Simulation summary

r2SCAN predicts that interstitial oxygen in low-density amorphous InGaZnO4 (5.24 g/cm³) (charge 0, as a peroxide ion, with O bonded to Ga at 1.89 Å, Zn at 2.11 Å, and O bonded to Ga at 1.93 Å, Zn at 2.18 Å) (remark: a learned potential made the glass) has an oxygen–oxygen bond length of 1.483 Å, a maximum harmonic wavenumber ν̃_max of the defect atoms, host held fixed of 886 1/cm and an average net Bader charge on that O of -0.71 e.

r2SCAN predicts that an O2_i molecule in a-In-Ga-Zn-O at an In:Ga:Zn atomic ratio of 1:1:4 (charge 0, as a triplet O2 molecule, with O bonded to no metal, and O bonded to Zn at 2.30 Å) (remark: a learned potential made the glass) has an oxygen–oxygen bond length of 1.221 Å, a maximum harmonic wavenumber ν̃_max of the defect atoms, host held fixed of 1461 1/cm and an average net Bader charge on that O of -0.10 e.

r2SCAN gives an O2_i molecule in a-In-Ga-Zn-O at an In:Ga:Zn atomic ratio of 1:1:2 (charge -2, as a peroxide ion, with O bonded to Ga at 2.13 Å, In at 2.26 Å, and O bonded to Zn at 2.07 Å, In at 2.19 Å, Zn at 2.24 Å) (remark: a learned potential made the glass) an oxygen–oxygen bond length of 1.481 Å, a maximum harmonic wavenumber ν̃_max of the defect atoms, host held fixed of 875 1/cm and an average net Bader charge on that O of -0.71 e.

r2SCAN gives an interstitial O2 molecule in a-GaZnO with Ga:Zn = 1:2 (charge -2, as a peroxide ion, with O bonded to Zn at 1.97 Å, Zn at 2.10 Å, and O bonded to Zn at 2.04 Å, Zn at 2.09 Å, Zn at 2.20 Å) (remark: a learned potential made the glass) an oxygen–oxygen bond length of 1.486 Å, a maximum harmonic wavenumber ν̃_max of the defect atoms, host held fixed of 858 1/cm and an average net Bader charge on that O of -0.71 e.

r2SCAN gives interstitial O in amorphous In-Zn oxide (In:Zn = 1:3) (charge 0, as a peroxide ion, with O bonded to Zn at 1.95 Å, In at 2.21 Å, and O bonded to Zn at 1.95 Å, Zn at 2.06 Å) (remark: a learned potential made the glass) an oxygen–oxygen bond length of 1.485 Å, a maximum harmonic wavenumber ν̃_max of the defect atoms, host held fixed of 870 1/cm and an average net Bader charge on that O of -0.71 e.

r2SCAN predicts that an O2_i molecule in a-In-Ga-Zn-O at an In:Ga:Zn atomic ratio of 4:2:3 (charge -2, as a peroxide ion, with O bonded to Zn at 2.11 Å, In at 2.25 Å, and O bonded to Ga at 1.96 Å, In at 2.21 Å) (remark: a learned potential made the glass) has an oxygen–oxygen bond length of 1.479 Å, a maximum harmonic wavenumber ν̃_max of the defect atoms, host held fixed of 874 1/cm and an average net Bader charge on that O of -0.71 e.

r2SCAN predicts that interstitial O in amorphous In-Ga-Zn-O with an In:Ga:Zn atomic ratio of 5:1:3 (charge 0, as a peroxide ion, with O bonded to Zn at 2.03 Å, In at 2.18 Å, In at 2.65 Å, and O bonded to In at 2.10 Å, In at 2.16 Å) (remark: a learned potential made the glass) has an oxygen–oxygen bond length of 1.479 Å, a maximum harmonic wavenumber ν̃_max of the defect atoms, host held fixed of 892 1/cm and an average net Bader charge on that O of -0.71 e.

r2SCAN gives an interstitial O2 molecule in a-InZnO with In:Zn = 2:1 (charge -2, as a peroxide ion, with O bonded to Zn at 2.10 Å, In at 2.25 Å, and O bonded to In at 2.26 Å, In at 2.30 Å) (remark: a learned potential made the glass; in a larger cell the conduction band may take its electrons) an oxygen–oxygen bond length of 1.498 Å, a maximum harmonic wavenumber ν̃_max of the defect atoms, host held fixed of 806 1/cm and an average net Bader charge on that O of -0.69 e.

r2SCAN gives an interstitial O2 molecule in a-InGaO with In:Ga = 1:1 (charge 0, as a triplet O2 molecule, with O bonded to no metal, and O bonded to In at 2.44 Å) (remark: a learned potential made the glass) an oxygen–oxygen bond length of 1.224 Å, a maximum harmonic wavenumber ν̃_max of the defect atoms, host held fixed of 1445 1/cm and an average net Bader charge on that O of -0.09 e.

r2SCAN gives an interstitial O2 molecule in amorphous In-Ga oxide (In:Ga = 3:1) (charge -2, as a peroxide ion, with O bonded to In at 2.18 Å, In at 2.22 Å, and O bonded to Ga at 2.25 Å, In at 2.34 Å, In at 2.34 Å) (remark: a learned potential made the glass) an oxygen–oxygen bond length of 1.485 Å, a maximum harmonic wavenumber ν̃_max of the defect atoms, host held fixed of 867 1/cm and an average net Bader charge on that O of -0.72 e.

r2SCAN gives a hole-induced peroxide defect (self-trapped holes, net charge +2) in amorphous In-Ga-Zn oxide of atomic ratio In:Ga:Zn = 4:1:1 (charge +2, as a peroxide ion, with O bonded to Zn at 2.01 Å, Zn at 2.02 Å, and O bonded to Zn at 2.09 Å, In at 2.13 Å, Zn at 2.35 Å) (remark: a learned potential made the glass) an oxygen–oxygen bond length of 1.509 Å, a maximum harmonic wavenumber ν̃_max of the defect atoms, host held fixed of 833 1/cm and an average net Bader charge on that O of -0.70 e.

r2SCAN predicts that an O2_i molecule in a-In-Ga-Zn-O at an In:Ga:Zn atomic ratio of 3:1:1 (charge 0, O2 molecule with spin multiplicity 3, neither oxygen atom bound to a metal) (remark: a learned potential made the glass) has an oxygen–oxygen bond length of 1.212 Å, a maximum harmonic wavenumber ν̃_max of the defect atoms, host held fixed of 1518 1/cm and an average net Bader charge on that O of -0.07 e.